First-principles data

melt-quenched amorphous InGaZnO4 (quench rate 3 K/ps), Zn atom (neighbours O at 1.87, 1.98, 2.02 and 2.43 Å; H at 1.70 Å; nearest metal Zn at 2.80 Å; 1.7 Å from the defect) at an O vacancy holding one H (charge 0; as H on metal; the missing O was bonded to 2 In, 1 Ga and 1 Zn; nearest metals In at 1.6 Å, Ga at 2.3 Å, Zn at 2.3 Å, In at 2.4 Å and Ga at 3.4 Å) / LAK on r2SCAN geometries (remark: not checked against measurements; a learned potential made the glass; it may ionize in a larger cell; the isotropic part lacks core polarization; this form is never the stable one in HSE06) / zinc-67 isotropic hyperfine constant 23.6 MHz / ⁶⁷Zn hyperfine principal value (smallest in magnitude) 21.2 MHz / ⁶⁷Zn hyperfine coupling Ayy (intermediate-magnitude principal value) 21.8 MHz / ⁶⁷Zn hyperfine coupling Azz (largest-magnitude principal value) 27.9 MHz
amorphous gallium-zinc oxide (1:5 Ga:Zn), Zn atom (neighbours O at 1.87, 1.91 and 2.00 Å; nearest metal Zn at 2.87 Å; 4.93 Å from the defect) at an O vacancy holding one H (charge 0; as H on metal; the missing O was bonded to 4 Zn; nearest metals Zn at 1.8 Å, Zn at 1.8 Å, Zn at 2.2 Å, Zn at 2.7 Å and Zn at 3.3 Å) / HSE06 on r2SCAN geometries (remark: not checked against measurements; a learned potential made the glass; it may ionize in a larger cell; the isotropic part lacks core polarization; this form is never the stable one in HSE06) / zinc-67 isotropic hyperfine constant 11.2 MHz / ⁶⁷Zn hyperfine principal value (smallest in magnitude) 10.9 MHz / ⁶⁷Zn hyperfine coupling Ayy (intermediate-magnitude principal value) 11.2 MHz / ⁶⁷Zn hyperfine coupling Azz (largest-magnitude principal value) 11.5 MHz